Simulation summary

tetragonal Mg₂YAg₃ in P4/mmm, No. 123
functional: HSE12s
lowest optical phonon at the zone centre (negative if imaginary): 67.78 cm⁻¹

trigonal In₅AlP₄As₂ in P3m1, No. 156, (0001)-plane biaxial strain: +2.4%, cell clamped out of plane
functional: DFT (r2SCAN)
lowest optical phonon at the zone centre (negative if imaginary): 34.05 cm⁻¹

FeSi2 in I4/mcm
functional: DFT (PBEsol)
remark: not the ground state
lowest optical phonon at the zone centre (negative if imaginary): 224.3 cm⁻¹

Ca2ZnTe3 in P-3m1
functional: DFT (PBEsol)
lowest optical phonon at the zone centre (negative if imaginary): 49.59 cm⁻¹
mean electronic relative permittivity: 9.239
long-wavelength refractive index (mean over directions): 3.040

cubic MgTi₃C in Pm3̄m, No. 221
functional: DFT (LDA)
lowest optical phonon at the zone centre (negative if imaginary): 214.4 cm⁻¹

tetragonal Ag₂HgGeTe₄ in I4̄2m, No. 121
functional: PET-OMat-S+D3(BJ) (machine-learned potential)
lowest optical phonon at the zone centre (negative if imaginary): 14.97 cm⁻¹

cubic titanium disulfide, +4.5% [110]/[001] shear strain
functional: DFT (PBEsol)
lowest optical phonon at the zone centre (negative if imaginary): 59.95 cm⁻¹

tetragonal TiSi₄C₅ in I4̄, No. 82, +2.4% biaxial strain parallel to (001)
functional: DFT (PBEsol)
lowest optical phonon at the zone centre (negative if imaginary): 284.1 cm⁻¹
mean electronic relative permittivity: 9.947
long-wavelength refractive index (mean over directions): 3.154
birefringence (extraordinary less ordinary index): -0.044